First-principles data

With r²SCAN, for one domain at 0 K, we obtain for ScAl₆N₇ [P6₃, no. 173] an absolute value of the piezoelectric charge constant d33 along the c axis of 8.3 pC/N.

With r²SCAN, for one domain at 0 K, we obtain for BaZn3S4 [I-42m] an absolute value of the piezoelectric charge constant d33 along the c axis of 0.0 pC/N.

Calculations on BaO3 [Aea2] with r²SCAN, for one domain at 0 K yield an absolute value of the piezoelectric charge constant d33 along the c axis of 12.5 pC/N.

With r²SCAN, for one domain at 0 K, we obtain for Mg₃WN₄ [Pmn2₁, no. 31] an absolute value of the piezoelectric charge constant d33 along the c axis of 14.4 pC/N.

With PBEsol, for one domain at 0 K, we obtain for Cs₃Na₃Be₃(BO₃)₄ [R3m, no. 160] an absolute value of the piezoelectric charge constant d33 along the c axis of 1.4 pC/N.

Calculations on AlO(OH) [R3m, no. 160] with PBEsol, for one domain at 0 K yield an absolute value of the piezoelectric charge constant d33 along the c axis of 18.8 pC/N.

With r²SCAN, for one domain at 0 K, we obtain for Na2B4O7 [I41cd] an absolute value of the piezoelectric charge constant d33 along the c axis of 17.5 pC/N.

With r²SCAN, for one domain at 0 K, we obtain for Na3PO4 [I-42m] an absolute value of the piezoelectric charge constant d33 along the c axis of 0.0 pC/N.

Calculations on alpha-quartz SiO₂ [P3₂21, no. 154] with r²SCAN, for one domain at 0 K yield an absolute value of the piezoelectric charge constant d33 along the c axis of 0.0 pC/N.